formula	symmetry	system	method	density of states within about 0.4 eV of the Fermi level [states/eV per atom]
rhombohedral Ir$_{2}$CoAl$_{4}$	R$\bar{3}$m	point defect Ir$_{Al}$[0] (13-fold site), 28 atoms/cell	DFT-HSE06	0.407